Simulation summary

[DFT (r2SCAN)] hexagonal La3MgAlS7 [No. 173]: phonon cut-off frequency ν_max = 492 1/cm, zone-center wavenumber νLO of the highest longitudinal mode = 492 1/cm, phonon band center = 208 1/cm, Debye temperature ΘD based on the mean phonon frequency ⟨ω⟩ = 399 K, largest frequency gap in the phonon band structure = 66 1/cm, zero-point energy (ZPE) = 38.7 meV per atom
[HSE06 with spin–orbit coupling] orthorhombic Al4GeS7 [No. 31], conduction electrons: thermopower at 900 K for a doping level of 1e+18 cm⁻³ = -730 uV/K, thermopower at 900 K for a doping level of 1e+19 cm⁻³ = -532 uV/K, thermopower at 900 K for a doping level of 1e+20 cm⁻³ = -335 uV/K, thermopower at 900 K for a doping level of 1e+21 cm⁻³ = -149 uV/K
[r2SCAN+rVV10] monoclinic Ge2P2S6 [No. 7], 300 K: lattice thermal conductivity κL in the a direction = 1.6 W/mK, κph ∥ b = 0.84 W/mK, lattice thermal conductivity along the c axis = 1.5 W/mK
[DFT (r2SCAN)] triclinic ordered In0.25Ga1.75O3 [No. 2], In 3d core level, reference: indium, in space group 139: BE relative to the VBM = 442.48 eV, binding energy shift ΔEB = -1.42 eV, initial-state CLS = -3.27 eV, screening contribution to the core-level shift = 1.86 eV
[HSE06 with spin–orbit coupling] tetragonal Zr2Pd2InBi [No. 122], positive charge carriers (holes): thermopower at 600 K for a doping level of 1e+18 cm⁻³ = 244 uV/K, thermopower at 600 K for a doping level of 1e+19 cm⁻³ = 458 uV/K, thermopower at 600 K for a doping level of 1e+20 cm⁻³ = 274 uV/K, thermopower at 600 K for a doping level of 1e+21 cm⁻³ = 112 uV/K
[DFT (r2SCAN)] orthorhombic NaYGeO4 [No. 62], 600 K: size of cubic forces relative to harmonic forces in per cent for classical thermal motion = 22, % of heat-carrying phonon scattering from 4ph processes = 11, off-diagonal contribution to lattice thermal conductivity in percent = 20
[r2SCAN+rVV10] ScI3 [R-3]: computed smallest direct gap including spin–orbit coupling (SOC) = 2.25 eV
[r2SCAN with spin–orbit coupling] rhombohedral AgBiSe2 [No. 166], conduction electrons (remark: The undoped crystal's own electrons and holes change the coefficient by 10 μV/K or more up to 10¹⁸ per cm³ at 300 K, up to 10¹⁹ at 600 K and up to 10²⁰ at 900 K, and the second set's often at heavier doping and lower temperature too. Those values, of which some even have their sign reversed, hang on the gap, and on giving electrons and holes the same relaxation time. r2SCAN usually makes a gap too narrow. HSE06 gives these bands a gap of 0.38 eV): (PF/τ)_max (300 K) = 6.0 ×10¹⁰ W/(m K² s), (PF/τ)_max (600 K) = 28 ×10¹⁰ W/(m K² s), (PF/τ)_max (900 K) = 61 ×10¹⁰ W/(m K² s)
[DFT (r2SCAN)] orthorhombic Zn2GaTaN4 [No. 31]: Fröhlich polaron constant α of conduction electrons = 0.816, electron-polaron binding energy Eb = 64 meV, electron polaron mass = 0.69 m_0, mean longitudinal optical phonon energy = 78 meV
[DFT (r2SCAN)] Hf2N2S [Immm], at 600 K: lattice thermal conductivity κL in the a direction = 9.2 W/mK, κph ∥ b = 8.9 W/mK, lattice thermal conductivity along the c axis = 3.9 W/mK
[DFT (r2SCAN)] hexagonal SrP [No. 189] (remark: signs depend on the cell's orientation): second-order NLO tensor element d11 = -3.45 pm/V
[r2SCAN with spin–orbit coupling] orthorhombic Sr5As4 [No. 64] (remark: The undoped crystal's own electrons and holes change the coefficient by 10 μV/K or more up to 10¹⁸ per cm³ at 600 K and up to 10¹⁹ at 900 K, and the second set's often at heavier doping and lower temperature too. Those values hang on the gap, and on giving electrons and holes the same relaxation time. r2SCAN usually makes a gap too narrow. HSE06 gives these bands a gap of 1.03 eV): intrinsic Seebeck coefficient along the a axis at 600 K = -633 uV/K, intrinsic Seebeck coefficient along the a axis at 900 K = -222 uV/K, intrinsic Sbb(600 K) = -41 uV/K, intrinsic Sbb(900 K) = -73 uV/K, intrinsic Seebeck coefficient along the c axis at 600 K = 79 uV/K, intrinsic Seebeck coefficient along the c axis at 900 K = 28 uV/K
[DFT (r2SCAN)] orthorhombic SrV2O6 [No. 21]: NLO coefficient d_powder = 0.70 pm/V, max. d_SHG (all polarizations parallel) = 0.96 pm/V, nonlinear optical Miller delta δM = 0.038 pm/V
[DFT (r2SCAN)] ZrPO4 [Cm], at 300 K: lattice thermal conductivity κL in the a direction = 5.8 W/mK, κph ∥ b = 7.8 W/mK, lattice thermal conductivity along the c axis = 4.6 W/mK
[r2SCAN+rVV10 and HSE06] MnGaAlSe4 [I-4]: static dielectric constant κ = 8.3
[DFT (r2SCAN)] trigonal ordered Sr0.5Ca0.5AgP [No. 164]: E_hull = 11 meV per atom, E_coh per atom = 3.60 eV/atom, density = 5.09 g/cm^3
[HSE06 with spin–orbit coupling] monoclinic C4H6ClCuN10 [No. 13], conduction electrons (remark: The electrons are so heavy that they may hop rather than move in bands, which the calculation assumes): thermopower at 300 K for a doping level of 1e+18 cm⁻³ = -682 uV/K, thermopower at 300 K for a doping level of 1e+19 cm⁻³ = -484 uV/K, thermopower at 300 K for a doping level of 1e+20 cm⁻³ = -286 uV/K, thermopower at 300 K for a doping level of 1e+21 cm⁻³ = -92 uV/K
[r2SCAN+U] CoSO4 [Pnma], at 600 K: lattice thermal conductivity along the a axis within a single 100 nm grain = 1.8 W/mK, lattice contribution to the thermal conductivity along b within one grain of size 100 nm = 1.6 W/mK, intragranular κ_lat along the c axis (grain size 100 nm) = 1.4 W/mK
[DFT (r2SCAN)] monoclinic Nb2Se [No. 12], 300 K: median heat-carrier MFP = 28 nm, median group velocity of heat-carrying phonons = 2.5 km s⁻¹, thermal-conductivity-weighted median phonon lifetime = 11 ps
[r2SCAN with spin–orbit coupling] Ba3Ga3NbSi2O14 [P321], holes (remark: The holes are so heavy that they may hop rather than move in bands, which the calculation assumes): thermopower at 600 K for a doping level of 1e+18 cm⁻³ = 779 uV/K, thermopower at 600 K for a doping level of 1e+19 cm⁻³ = 580 uV/K, thermopower at 600 K for a doping level of 1e+20 cm⁻³ = 382 uV/K, thermopower at 600 K for a doping level of 1e+21 cm⁻³ = 186 uV/K
[DFT (r2SCAN)] tetragonal ordered Mg0.25Cd0.25Zn0.5O [No. 121]: rms vibrational amplitude of magnesium along a single axis at T = 0 K = 0.050 angstrom, rms vibrational amplitude of cadmium along a single axis at T = 0 K = 0.041 angstrom, rms vibrational amplitude of zinc along a single axis at T = 0 K = 0.044 angstrom, rms vibrational amplitude of oxygen along a single axis at T = 0 K = 0.055 angstrom
[DFT-PBEsol] tetragonal MnCu3 [No. 139]: intrinsic resistivity at 300 K = 4.0 μΩ-cm
[hybrid DFT (HSE06)] monoclinic SrZnF5 [No. 15]: high-frequency dielectric constant = 2.98, index of refraction (n) = 1.73, Δn = 0.307, below-gap reflectance = 0.071, αe = 10.5 Å³ per formula unit
[DFT (r2SCAN)] monoclinic Y2ScAlO6 [No. 14], 300 K: κ_lat = 6.7 W/mK, lattice thermal conductivity κl in the absence of isotopic disorder = 6.7 W/mK, lattice thermal conductivity including grain-boundary scattering (100 nm grains) = 4.3 W/mK, lattice thermal diffusivity αL = 2.4 mm²/s, CV per unit volume = 2.80 MJ/(m³ K), heat-capacity-weighted anharmonic linewidth (% of frequency) = 1.8